Calculated properties

With r2SCAN+rVV10//rev-vdW-DF2, we obtain for atomic Ru adlayer on Al-terminated RuAl(100) (surface cell area 1.07 nm²) (remark: not checked against measurements; lies above a mixture of thinner and denser layers in rev-vdW-DF2; the program warned about an electronic state) a mean formation energy per adsorbate (11.2 per nm², against Ru(s)) of 0.96 eV and a mean formation energy per adsorbate (13.0 per nm², against Ru(s)) of 0.87 eV. With RPBE//rev-vdW-DF2, we obtain for an adlayer of RhCp on Rh(211) (surface cell area 1.07 nm²) (remark: not checked against measurements) a mean formation energy per adsorbate (0.9 per nm², against Rh(s), CH4(g) and H2(g)) of 5.54 eV, a mean formation energy per adsorbate (1.9 per nm², against Rh(s), CH4(g) and H2(g)) of 5.61 eV, a mean formation energy per adsorbate (2.8 per nm², against Rh(s), CH4(g) and H2(g)) of 6.00 eV and a mean formation energy per adsorbate (3.7 per nm², against Rh(s), CH4(g) and H2(g)) of 6.35 eV. With rev-vdW-DF2, we obtain for Al/Co-terminated CoAl(110) with an adlayer of C atoms (surface cell area 0.91 nm²) (remark: not checked against measurements; the program warned about an electronic state) a mean formation energy per adsorbate (8.8 per nm², against CH4(g) and H2(g)) of 2.42 eV. Calculations on an adlayer of atomic F on Si-terminated PtSi(011) (axes b < a < c) (1.58 nm² cell) with optB88-vdW//rev-vdW-DF2 (remark: not checked against measurements; the surface itself rearranges; may be far too high, as forms that rebuild the surface were set aside) yield a mean formation energy per adsorbate (6.3 per nm², against F2(g)) of -4.37 eV and a mean formation energy per adsorbate (10.1 per nm², against F2(g)) of -3.96 eV.